r2SCAN+U predicts that NaMnF₄(0 1 0) surface (space group #14) (top layer F, then F and NaMn, from the bulk band edges) has an EA of 5.58 eV.
r2SCAN+U gives SrMn(CO₃)₂(10-14) surface (space group #148) (top layer O, then O and SrMnC₂O₂, from the bulk band edges) an EA of 1.11 eV.
HSE06 predicts that BaCoO₂(10-10) surface (space group #152) (top layer a half layer of CoO, then Ba, from the bulk band edges) has an EA of 0.81 eV.
HSE06 predicts that manganese metasilicate(0 1 0) surface (space group #15) (top layer MnO₂, then Mn, from the bulk band edges) has an EA of 2.32 eV.
r²SCAN gives Na₅WO₄N(1 0 0) surface (space group #36) (top layer 2 Na, then 2 O, from the bulk band edges) an EA of -0.17 eV.
HSE06 gives the (110) surface of MgCdGe2As4 (space group I-4) (ending in As over CdGe, from the bulk band edges) an EA of 4.26 eV.
HSE06 gives MoSb₂O₆(1 0 0) surface (space group #2) (top layer Sb, then O and O, from the bulk band edges) an EA of 3.87 eV.
r2SCAN+rVV10 predicts that C₂₀H₂₆O₁₆Zn₂(1 0 0) surface (space group #2) (top layer Zn, then O, from the bulk band edges) has an EA of 3.47 eV.
HSE06 predicts that YAgSe₂(1 1 0) surface (space group #113) (top layer a half layer of Ag, then Se, from the bulk band edges) has an EA of 4.05 eV.
r²SCAN predicts that ZnScRhO₄(0 0 1) surface (space group #74) (top layer a half layer of Rh₂O₄, then Zn, from the bulk band edges) has an EA of 4.77 eV.
HSE06 predicts that NaTb(SO₄)₂·H₂O(11-20) surface (space group #152) (top layer 2 O (out of 3 O), then O₂H₂ and NaS₂O₄, from the bulk band edges) (remark: 4f levels left out) has an EA of 0.98 eV.
HSE06 gives the (1 0 1) facet of Sc₂VO₄(AsO₄) (space group #119) (top layer Sc, then 2 O, O and OAs, from the bulk band edges) an EA of 3.01 eV.
HSE06 predicts that lanthanum yttrium oxide(1 1 1) surface (space group #73) (top layer 2 O, then O, from the bulk band edges) has an EA of 0.98 eV.
r2SCAN+rVV10 predicts that Ag₂HgGeTeS₃(1 1 0) surface (space group #8) (top layer a half layer of Hg, then Te, from the bulk band edges) has an EA of 4.80 eV.
HSE06 predicts that Cs₃SmP₂S₈(0 0 1) surface (space group #14) (top layer Cs, then S, from the bulk band edges) (remark: 4f levels left out) has an EA of 1.41 eV.
HSE06 predicts that the (0001) surface of WSe2 (space group P-6m2) (ending in Se over W, Se, Se, W, Se and Se, from the bulk band edges) has an EA of 3.63 eV. As measured, WSe2 (P63/mmc) has an electron affinity of 4 eV (n-type).
r²SCAN gives MgSc₂O₄(1 0 0) surface (space group #227) (top layer a half layer of Mg, then Sc₂O₄, from the bulk band edges) an EA of 1.70 eV.
HSE06 gives NH₄CoPO₄·H₂O(0 1 0) surface (space group #31) (top layer 2 H, then N, 2 H and O, from the bulk band edges) an EA of -0.70 eV.
HSE06 predicts that the (11-2) surface of Ba6Te2Se3S (space group C2/m) (ending in Ba6Te2Se3S over Ba6Te2Se3S, from the bulk band edges) has an EA of 2.25 eV.
HSE06 predicts that zinc hexafluoroantimonate(0 1 1) surface (space group #2) (top layer F, then F and F, from the bulk band edges) has an EA of 5.94 eV.
r2SCAN+U predicts that zinc chromite(1 1 0) surface (space group #227) (top layer a half layer of O, then a half layer of Cr, a half layer of O and ZnCrO₂, from the bulk band edges) has an EA of 3.03 eV.
r²SCAN gives the (0001) surface of GdH3 (space group P-3c1) (ending in 3 H over H, from the bulk band edges) an EA of 4.41 eV.
r2SCAN+rVV10 predicts that the (101) surface of BaAgTeF (space group P4/nmm) (ending in Te over AgF, from the bulk band edges) has an EA of 2.72 eV.
HSE06 predicts that tin(IV) selenite(1 0 -2) surface (space group #14) (top layer O, then O and O, from the bulk band edges) has an EA of 4.68 eV.